When a hexagonal SnNi$_3$(0001) slab (10.6 Å film) is calculated with LDA (VWN) (remark: doubtful), the average DOS within approximately ±0.2 eV of the Fermi level is 0.880 states/eV per atom.
When the (001) surface of Ta2NbSi6 (C222) (13.2 Å film) is calculated with PBEsol, the average DOS within approximately ±0.2 eV of the Fermi level is 0.668 states/eV per atom.